Compound, Case, Method, Remark, Arrhenius activation energy of the reaction from the adsorbed state (400 °C) [eV], Log10 of the rate constant of the reaction from the adsorbed state in s⁻¹ (400 °C), Log10 of the reverse rate constant in s⁻¹ (400 °C), Log10 of the reaction probability per collision (400 °C)
amorphous SiO2 with 4.1 OH per nm², "reaction O-H* + MoCl5 → O-MoCl4* + HCl at a full inhibitor layer of CF3COOH (bound by CF3COOH + OH* → C2O2F3* + H2O; 3.4 per nm²), less one molecule per cell,, 1.45 nm² cell, gas at 10 Pa", transition-state theory on optB88-vdW//r2SCAN+rVV10, not checked against measurements; one patch of a glass that a learned potential made; the slab has a lower form; with estimated vibrations, 0.95, 4.7, 8.8, -6.2